compound; symmetry; case; theory; result; expt.
zinc-blende SnGe; -; -3% equibiaxial strain in (001); GFN1-xTB (tight binding); "ΔE vs. the undeformed cell 11.35 meV atom⁻¹; ⟨σ∥⟩ (tension positive) -2.205 GPa"; -
Fe3Ag; #221; -; PBEsol; formation energy from the elements 0.35 eV/atom; -
TiSiC2; #156; uniaxial [1-100] strain of +2%, laterally clamped; r²SCAN; "avg. NN distance rNN 1.924 Å; minimum distance from Ti to its nearest neighbors 1.984 Å; largest Ti–ligand distance in the first coordination shell 2.126 Å"; -
half-Heusler LiZnAs; F-43m; at 12 GPa; GW (G₀W₀@PBE); calculated lowest direct bandgap 2.315 eV; LiZnAs (F-43m) at ambient pressure: band gap 1.5 eV (direct)
B2NAs; P-4m2; +2% biaxial strain in the (001) plane, other dimensions held; optB86b-vdW; "ΔE vs. the undeformed cell 10.63 meV atom⁻¹; ⟨σ∥⟩ (tension positive) 8.634 GPa"; -
B2AlP2Sb; P3m1; -; PET-OMAD-S (machine-learned potential); cell volume per atom 16.5 Å³/atom; -
cubic aluminium phosphide; -; -1% equibiaxial strain in (001); PET-MAD-S 1.6 (machine-learned potential); "directionally averaged lattice thermal conductivity κL at 300 K 118.5 W/(m K); in-plane (⊥ c) lattice thermal conductivity at 300 K 115.7 W/(m K); c-axis lattice thermal conductivity at 300 K 123.9 W/(m K); orientation-averaged phonon thermal conductivity at 300 K for isotopically pure material 118.5 W/(m K)"; "unstrained AlP (cubic, F-43m): thermal conductivity 92 W/(m K); unstrained AlP (zincblende, F-43m): thermal conductivity 90 W/(m K) (298 K), thermal conductivity 0.9 W/(cm K)"
Mg6Bi3Sb; #8; -; PET-OMAD-S (machine-learned potential); "aggregate shear-wave velocity VS 1.704 km s⁻¹; ΘD (elastic) 189.2 K"; -